Simulation summary

1. Al1 Co2 Mn1 (Fm-3m, cubic): r2SCAN meta-GGA bulk elastic modulus 198 GPa
2. Ga2 P4 Sn1 Zn1 (I-42m, tetragonal): r2SCAN meta-GGA bulk elastic modulus 80 GPa
3. O5 Sc4 (I4/m, tetragonal): r2SCAN meta-GGA bulk elastic modulus 171 GPa
4. B5 Be1 Zr3 (R32, rhombohedral): r2SCAN meta-GGA bulk elastic modulus 220 GPa
5. Rb8AuIn11 (P63/m): r2SCAN meta-GGA bulk elastic modulus 13 GPa
6. Al1 Be1 Ga1 O4 (Pnma, orthorhombic): r2SCAN meta-GGA bulk elastic modulus 228 GPa
7. HgGeSe3 (C2221): r2SCAN+rVV10 bulk elastic modulus 29 GPa
8. Pb3 Se1 Te2 (P-3m1, trigonal): r2SCAN+rVV10 bulk elastic modulus 48 GPa